gaseous HfCp2, name: bis(cyclopentadienyl)hafnium by PBE0-D3(BJ)//ωB97X-D3(BJ) (remark: the singlet is spin-contaminated, so the true gap is probably about twice this; a ground state's spin is unsure) → triplet-to-singlet electronic energy change 0.10 eV
amorphous Si3N4 bearing 4.3 NH2 groups and 4.3 NH groups per square nanometer, surface N atom (bonded to 2 H and Si, and to Zr of the adsorbate; donating 2 H bonds to N; 0.8 Å below the adsorbate-free surface's top heavy atom) beside intact adsorbed Zr(NMe2)4, coverage 0.86 × 10¹⁴ cm⁻² by HSE06 ΔSCF on r²SCAN+rVV10 geometries (remark: its lab check passed, but had no case like this; one small patch, and a learned potential made the glass; the surface is metastable, as it has a lower form; partly dissociated, with a bond stretched by over 18%; a bond of the surface opens) → N 1s BE (vs. E_vac of the adsorbate-free surface, one-point calibration to experiment) 402.46 eV, ΔEB(N 1s) relative to the substrate line 1.39 eV
CH3NH(ads) on W(110) by r²SCAN+rVV10//rev-vdW-DF2 (remark: the same calculation in rev-vdW-DF2 missed its lab check) → formation energy relative to CH4(g), NH3(g) and H2(g) -0.45 eV
interstitial C at the Σ27 35.4° asymmetric GB (1 -4 1)/(-11 -4 5) in fcc Rh, number 41 of 129 candidate sites, most stable first, ranked by a machine-learned force field, solute areal density 1.09 nm⁻² by RPBE (remark: not checked against measurements) → segregation energy E_seg, referenced to the lowest-energy site in bulk Rh (negative means segregation is favorable) -0.35 eV
diplatinum silicide(001) in I4/mmm, No. 139, outer planes as cut: Si/Pt2/Si/Pt2 at depths of 0.0/1.5/3.0/4.5 Å, axes: 4.0 × 4.0 × 6.0 Å by rev-vdW-DF2 (remark: not checked against measurements) → work function φ 5.03 eV [observed: Pt2Si (I4/mmm): work function 5.6 eV (approximate mid-value of reported values)]
amorphous SiO2 with a surface OH density of 4.1 nm⁻², band of the bend of OH bonded to Si (mixed with the Si-O stretch of OH bonded to Si; motion of the slab's own bonds; the lower in wavenumber of 2 such; one mode per cell) at the reacting site before the step O-H* + Si2Cl6 → O-Si(SiCl3)Cl2* + HCl (SiCl3 = trichlorosilyl), cell area 1.5 nm² by r²SCAN+rVV10 (remark: not checked against measurements; one small patch, and a learned potential made the glass; less sure, as it couples to atoms that were held) → IR intensity per cell with the field normal to the surface 20 km/mol
gas-phase dissociative electron attachment e⁻ + Sn(dmamp)2 → Sn(dmamp)⁻ (rearranged) + dmamp, dmamp: 1-dimethylamino-2-methyl-2-propoxo by r²SCAN-D4//ωB97X-D3(BJ) (remark: not checked against measurements) → minimum energy thermochemically required for the reaction at 0 K 3.10 eV
bare Cu(111), reaction Ta(NMe2)5 → Ta(NMe2)4* + NMe2* (Ta(NMe2)5 = pentakis(dimethylamido)tantalum) at a full inhibitor layer of butanethiol (bound by BuSH → C4H9S* + ½ H2; 6.1 per nm²), 1.48 nm² cell, gas at 10 Pa by transition-state theory on r²SCAN+rVV10 (remark: not checked against measurements; a higher saddle may lie on the way; a surface atom is drawn up, over an unknown barrier; from a constrained structure, not a true saddle; with estimated vibrations) → log10 of the prefactor of the reaction from the adsorbed state in s⁻¹ at 250 °C 14.1, log10[k(250 °C)/s⁻¹] for the adsorbed precursor state reacting -18.3
diamond cubic elemental silicon, Zr_{i} defect, charge +2, spin 1, about C3v symmetry, nucleus: Si with 4 Si at 2.35 Å, 6.12 Å from the atom with the most spin, mean of 6 alike by PBEsol on HSE06 geometries → spin density integrated over the atom's Voronoi cell 0.010 electrons
aqueous reaction HCl + [Si(OH)3(OIn(OH)3)]⁻ → Si(OH)4 + [InCl(OH)3]⁻, 1 M undissociated species in pure water, implicit solvent only by PBE0-D3(BJ)/SMD//B3LYP-D4 (remark: checked against only a few measurements) → ΔG at 25 °C -78.7 kJ/mol
the reaction Ta(NH)Cl4* → TaNCl4* + H* on N-terminated ε-TaN(10-11) by r²SCAN+rVV10//rev-vdW-DF2 (remark: the same calculation in rev-vdW-DF2 missed its lab check; a bond is so stretched that an adsorbate may be little more than its pieces; the barrier may be far too high, as the path may not begin at the reactant's lowest pose) → transition-state energy relative to the adsorbed reactant 1.97 eV
aqueous-phase Si–Br cleavage through HF attack on a Si(SiH3)3–Br cluster representing silicon after halogen etching, no further explicit waters, etchant at 1 mol/L, direct path with no adduct by ωB97M-V/SMD//B3LYP-D4 (remark: this method missed its lab check) → electronic energy of the pre-reaction complex with respect to the separated reactants -4.5 kJ/mol, electronic energy of the transition state relative to the separated reactants (Si-F forms, Si-Br breaks and H transfer) 116.4 kJ/mol, electronic energy change from the isolated reactants to the product complex -6.2 kJ/mol